Computed values

Mo(110)-(2×1)-O (θ = 1/2, 3-fold hollow sites), surface Mo atom (bonded to O and 10 Mo, and to C of the adsorbate; 1.0 Å below the adsorbate-free surface's top heavy atom) beside reacted GaEt3 (split into C4H10Ga (on O) and C2H5 (on Mo)), areal coverage of 0.89 per square nanometer | r2SCAN+rVV10 (remark: other products may be lower) | bond length Mo-O: 2.07 Å | shortest bond length Mo-Mo: 2.56 Å | longest bond length Mo-Mo: 3.25 Å | bond length Mo-C (to the adsorbate): 2.30 Å